Simulation summary

formula & space group & system & functional & remark & result \\
\hline
TiSr6O8 & Fm-3m & chlorine incorporated on the oxygen sublattice (Cl_O), site multiplicity 24, Wyckoff letter e, coordinates 0.2 0 0 & r2SCAN with HSE06 band edges & further charges may be stable & ZPL for capture of a valence-band hole (initial charge state 0) 3.68 eV; relaxation energy for hole capture in charge state 0 1.26 eV; average phonon energy for hole capture in charge state 0 59 meV; Huang–Rhys factor S (lower bound, hole capture, q = 0) 21.3; classical NMP hole-capture barrier (initial charge state 0) 1.17 eV; free-to-bound emission peak (radiative hole capture, initial q = 0) 2.42 eV \\
AgGa(Te1−xSx)2 (x = 0.1) & I-42d & random solid solution & HSE06 hybrid DFT & - & computed band gap including spin-orbit coupling 1.10 eV; computed bandgap bowing coefficient b 1.16 eV; optical bowing coefficient including spin–orbit interaction 1.08 eV \\
In2Sr2O5(20-1) surface & C2/m & outermost layer a half-occupied layer of O, subsurface Sr & r2SCAN meta-GGA & - & E_CBM − E_SS (lowest unoccupied surface state) 0.19 eV; azimuthally averaged tensile surface stress 1.5 N/m \\
AlGaZnO4(110) surface & Imma & outermost layer a half-occupied layer of Zn, subsurface 2 O, from the bulk band edges & r2SCAN meta-GGA & - & E_vac − E_CBM 2.90 eV \\
LuYO4 & Cm & chlorine incorporated on the oxygen sublattice (Cl_O), 2a site at (0.59, 0, 0.78) & HSE06 hybrid DFT & - & charge-state transition level (+1/0) referenced to the VBM 2.35 eV; donor ionization energy (+1/0) 3.51 eV; acceptor ionization energy (0/-1) 2.66 eV; charge-state transition level (0/-1) under the CBM 3.19 eV \\
GaCuRh2(100) surface & Fm-3m & outermost layer CuGa, subsurface 2 Rh and, on the other side, outermost layer 2 Rh, subsurface CuGa & r2SCAN meta-GGA & - & surface energy γ̄ (mean of top and bottom surfaces) 2.27 J/m^2; half the trace of the mean surface stress tensor (tensile positive) 1.3 N/m \\
CaMg4Si3 & P4/mmm & (100) surface, ending in Mg2Si2 over CaMg2Si and, on the other side, ending in CaMg2Si over Mg2Si2 & r2SCAN meta-GGA & - & surface energy γ̄ (mean of top and bottom surfaces) 0.96 J/m^2; half the trace of the mean surface stress tensor (tensile positive) 0.6 N/m \\
Sn2SeS & Pmc21 & - & HSE06 hybrid DFT & - & computed monolayer bandgap E_g 1.83 eV \\
Cu2HgSiSe0.417S3.583 & Pmn21 & random solid solution & r2SCAN meta-GGA & - & E_mix 2.3 meV/atom; mixing enthalpy interaction parameter 0.049 eV per shared site; mass density 5.35 g/cm³; departure of the cell volume from Vegard's law (positive if larger) 0.0 % \\
α-PbO2-type germanium dioxide & - & germanium-site vacancy (V_Ge) & r2SCAN with HSE06 band edges & further charges may be stable & no. of unpaired e⁻ (charge +1) 1; no. of unpaired e⁻ (charge 0) 0.00; no. of unpaired e⁻ (charge -1) 3; no. of unpaired e⁻ (charge -2) 2; no. of unpaired e⁻ (charge -3) 1; no. of unpaired e⁻ (charge -4) 0.00 \\
beta-silicon nitride & - & vacancy–phosphorus defect pair (V_Si–P_Si) & HSE06 hybrid DFT & P_Si–v_Si can rearrange into a lower defect; v_Si can rearrange into a lower defect & association energy (positive means attraction) for Fermi level in the middle of the gap 2.23 eV \\
BeCN2 & I-4m2 & aluminum incorporated on the beryllium sublattice (Al_Be), in equilibrium with the host's decomposition products & r2SCAN with HSE06 band edges & - & formation energy (E_F = E_g/2) 1.81 eV \\
Ce2CaBr6 & C2/m & - & r2SCAN+rVV10 & - & ΔH_f -2.05 eV/atom \\
zinc telluride & F-43m & vacancy–nitrogen defect pair (V_Te–N_Te) & HSE06 hybrid DFT & N_Te–v_Te can rearrange into a lower defect & M_tot (q = +1) 0 μ_B \\
Nb8La3O24(20-1) surface & C2/m & outermost layer a half-occupied layer of O, subsurface Nb2O2 & r2SCAN meta-GGA & - & vacuum work function 3.86 eV \\
Sc3Se4(201) surface & Cmmm & outermost layer Sc3Se4, subsurface Sc3Se4 & r2SCAN meta-GGA & - & azimuthally averaged tensile surface stress 1.2 N/m \\